the reaction MoO2Br2* → MoO2Br* + Br* on Si-terminated tetragonal MoSi2(112) precovered with 8.1 Cl per nm², 1.24 nm² cell
functional: harmonic transition-state theory on r²SCAN+rVV10//rev-vdW-DF2
remark: the same calculation in rev-vdW-DF2 missed its lab check on clean surfaces' barriers; the layer has a lower arrangement that the search missed; the barrier may be far too high, as the path may not begin at the reactant's lowest pose; the saddle has no imaginary mode on a rigid slab; the surface itself rearranges; the layer rearranges into a higher form than its reference, and a lower one may exist; may include a further rebuilding of the surface; may be too fast, as any rise to the separated fragments isn't counted
decadic logarithm of the reactive sticking coefficient at 300 °C in the absence of blocking by the layer: -12.8

beta-Ga2O3 [C2/m], Ta on Ga's site, on the Ga site with 6 O neighbours at a mean 2.00 Å, net spin 0 μB at charge +2 and 1 μB at charge +1
functional: DD-r²SCAN + one-dimensional multiphonon theory with HSE06 coupling
remark: other routes probably dominate; near or past the s-wave limit, so it only shows fast capture; such values missed their lab check badly, and real capture can be far faster
direct MPE electron capture cross section at 300 K (initial charge +2): 7.2e-13 cm²

α-Ga2O3 (R-3c) with Ti on 1.56% of the Ga sites (6.5×10²⁰ cm⁻³), periodic array of neutral dopants, at the undoped r2SCAN lattice, site symmetry 1, no spin-orbit coupling
functional: r²SCAN
remark: not checked against measurements; another form is close in energy, and other methods may prefer it; dopant states pin the Fermi level, so the carrier count is an estimate
lowest min.-spin Ti d-level centroid in the CB, E − E_VBM: 5.33 eV
low-energy edge of the first minority-spin titanium d level in the conduction band, referenced to the valence band top: 5.27 eV
lowest minority-spin Ti d CB resonance, upper edge above Ev: 5.40 eV
occupancy of the lowest-energy minority-spin Ti d-like state in the CB: 0.0 %
share on Ti of the lowest minority-spin Ti d level in the conduction band: 82 %

wurtzite BeO [P63mc], B on Be's site next to F on O's site, in its lowest form at each charge
functional: HSE06
remark: not checked against measurements
relaxation volume ΔV_rel of the 0 charge state: 5.2 Å^3
slope of the defect formation energy versus biaxial strain in the (001) plane (tensile positive) for charge state 0: -135 meV/%
strain sensitivity of the defect formation energy under [100] uniaxial tensile stress, signed minimum over orientations (q = 0): -130 meV/%
dE_f/dε for uniaxial stress ∥ [100] (ε > 0 in tension, q = 0, max. over orientations): 44 meV/%

the reaction AlCl3* → AlCl2* + Cl* on Al/Ir-terminated IrAl(110) precovered with 9.8 F per nm², 1.02 nm² cell
functional: harmonic transition-state theory on RPBE//rev-vdW-DF2
remark: the surface itself rearranges; the layer rearranges into a lower form than its reference; an adsorbed state may be short-lived; it may split as it lands; the layer has a lower arrangement that the search missed; counts from the reactant's rearranged layer; the search may have missed a lower arrangement of the layer; may include a further rebuilding of the surface; may be too fast, as any rise to the separated fragments isn't counted
log10 of the forward rate constant in s⁻¹ at 200 °C: 12.0
log10 of the forward rate constant in s⁻¹ at 300 °C: 12.1
log10 of the forward rate constant in s⁻¹ at 400 °C: 12.2

WF6 adsorbed on the clean m-ZrO2(001) surface, intact molecule, surface coverage 0.93 nm^-2
functional: ωB97M-V//r²SCAN+rVV10
remark: not checked against measurements; the surface is metastable, as it has a lower form; at best metastable, as a reacted form is lower in r2SCAN+rVV10; a bond of the surface opens
E_ads (negative for stable adsorption): -3.68 eV

Si-on-C substitution near the SiO2/4H-SiC interface in polar-face model 3, in 4H-SiC, 6.4 Å from Si-face SiO2/4H-SiC(0001) interface 1, site coordinated by 4 Si
functional: HSE06
remark: one site in one model; this method missed its lab check
isotropic part of the 29Si hyperfine tensor at the atom with the largest spin, charge state +1: -4.7 MHz

uncovered, distorted (100) face of TaN in its cubic phase, surface Ta atom (bonded to 5 N, and to O of the adsorbate; 0.6 Å below the adsorbate-free surface's top heavy atom; one of 4 alike) beside intact adsorbed dicobalt hexacarbonyl tert-butylacetylene, adsorbate coverage of 0.65 per nm²
functional: RPBE ΔSCF on r²SCAN+rVV10 geometries
remark: its lab check passed, but had no case like this; the thin slab distorts; the surface is metastable, as it has a lower form; a lower magnetic state wasn't used; partly dissociated, with a bond stretched by over 18%; the slab is probably too thin, so it may be 0.4 eV off; its calibration, in a metal, may not carry over
EB(Ta 4f7/2) (EF = 0, calibrated to one experimental line): 23.91 eV

amorphous InGaZnO4 with a surface OH density of 6.9 nm⁻², band of the Si-O stretch of O bonded to Ga and Si (mixed with the Si-O stretch of OH bonded to Si; one mode per cell) at the reacting site after the step O-Si(SiCl3)Cl2* + H2O → O-Si(SiCl3)Cl(OH)* + HCl (earlier: Si2Cl6 binds at O-H and loses Cl as HCl; SiCl3 = trichlorosilyl), 1.2 nm² per periodic cell
functional: PBEsol
remark: not checked against measurements; one small patch, and a learned potential made the glass; another conformer than in r2SCAN+rVV10; the product may have lower forms; rough, from few k-points
sum of the two in-plane components of the infrared intensity per cell: 360 km/mol

a-In-Ga-O (cation ratio In:Ga = 2:1), H atom (of a hydroxyl; nearest O at 1.006 and 1.50 Å; its O has In at 2.15 Å (which has 5 O), In at 2.18 Å (7 O), In at 2.32 Å (5 O)) at interstitial H (charge -1; as a hydroxyl; nearest metals Ga at 2.4 Å, In at 2.5 Å, In at 2.7 Å, In at 2.7 Å and In at 2.8 Å)
functional: HSE06 on r²SCAN geometries
remark: such values missed their lab check, which had only other elements; a learned potential made the glass; metals trap two of the electrons, and in HSE06 such forms are almost never as stable as charge +1
C_Q(²H): 0.168 MHz
electric field gradient asymmetry parameter: 0.03

amorphous In-Zn oxide (In:Zn = 1:2), O atom (bonded to 1 In and 3 Zn; 3.14 Å from the defect) at an O vacancy holding two H (charge +2; as one H on metal and a hydroxyl; the missing O was bonded to 1 In and 3 Zn; nearest metals Zn at 1.7 Å, In at 1.9 Å, Zn at 2.2 Å, Zn at 2.7 Å and In at 3.3 Å)
functional: r²SCAN
remark: such values missed their lab check; a learned potential made the glass
oxygen-17 quadrupolar coupling C_Q: -1.47 MHz
electric field gradient asymmetry parameter: 0.26

α-PbO2-type TiO2 supercell (16 formula units) containing 1 Y_Ti and 1 Cl_O substitutional defects, space group P1, fully optimized lattice, most stable atomic arrangement found
functional: r²SCAN+rVV10
remark: not checked against measurements; the α-PbO2-type cell is partly reconstructed; the α-PbO2-type cell's phonons weren't tested
lattice constant along the shortest axis: 4.656 Å
intermediate lattice parameter: 4.935 Å
largest lattice constant: 5.563 Å
cell volume divided by the number of formula units: 31.92 Å^3
maximum ionic displacement relative to the ideal sites: 0.71 Å

a-HfO2 (6.7 OH/nm²), surface O atom (bonded to H, and to Si of the adsorbate; accepting an H bond from O, donating an H bond to O; 0.8 Å below the adsorbate-free surface's top heavy atom) beside reacted SiH2 (turned into H3OSi (with OH from the slab, on O)), adsorbate coverage of 0.84 per nm²
functional: r²SCAN+rVV10
remark: one small patch, and a learned potential made the glass; other products may be lower
O–H bond length: 1.01 Å
O–Si bond length to the adsorbate: 1.63 Å
acceptor···H separation in the H bond accepted from O–H: 1.80 Å
hydrogen-bond distance from the donated H to the O acceptor: 1.58 Å

surface reaction CH3OH_ads → CH3_ads + OH_ads on Mo(321) with a Cl precoverage of 7.2 × 10¹⁴ atoms/cm², slab cell with a surface area of 1.11 nm²
functional: r²SCAN+rVV10//rev-vdW-DF2
remark: the same calculation in rev-vdW-DF2 missed its lab check on clean surfaces' barriers
intrinsic activation energy of the surface step, from the adsorbed reactant: 0.94 eV
reverse activation energy relative to the separately adsorbed products: 2.65 eV
coverage-induced shift of the transition-state energy from its clean-surface value, both relative to the gas phase: 0.23 eV

CH2OH adsorbed on the (100) facet of NiAl with Al as the terminating layer
functional: rev-vdW-DF2
total net Bader charge summed over the adsorbate atoms: -0.89 e
work function shift on adsorption at 1 adsorbate per 1.0 nm²: -0.54 eV
largest harmonic frequency of the adsorbed species: 3580 1/cm

N on O's site with added F near the interface of amorphous SiO2 on amorphous InGaZnO4 (model 2), 1.5 Å into the amorphous InGaZnO4 from interface 1
functional: HISS
remark: one site in one model; a metastable level in HSE06; the glass itself may hold the carrier; the defect moves or rebonds away from this site; includes a wider rearrangement of the stack; an unsure charge correction; its depth differs with its charge; the same calculation in HSE06 missed its lab check
Et − Ev (+3/+2), a-InGaZnO4: 3.16 eV